compound & system & method & remark & result \\
\hline
(101)-oriented α-cristobalite SiO$_2$ with 4.9 single surface silanol groups per square nanometer & etch step (*O)3TiF + HF(g) + H2O(g) → (*O)2TiF2···*OH + H2O(g) (HF adding across the Ti-O back bond, with H2O as the proton's relay; Ti in place of the reacting Si atom), periodic slab with a lateral area of 1.63 nm² & HSE06-D3(BJ)//r²SCAN+rVV10 with a CCSD(T) cluster correction & r2SCAN+rVV10 missed its lab check on barriers; a lower adsorbed state, with the proton already passed, may exist & E$_{act}$ (adsorbed reactants → TS) 0.28 eV \\
Si(100)-(2×1):Cl with one Cl on each dimer atom & etch step (*Si)GeCl3 + Cl(g) → *Si• + GeCl4(g) (Cl• breaking the last Ge-Si back bond, from the Ge side; once the site has reacted with 2 Cl2; Ge in place of the reacting Si atom), lateral cell area of 1.18 nm² & RPBE//r²SCAN+rVV10 & r2SCAN+rVV10 missed its lab check on barriers; a lower path may exist; includes the strain of a crowded layer; semilocal DFT tends to lower or remove radicals' barriers & E(TS) − E(adsorbed state) 0.47 eV \\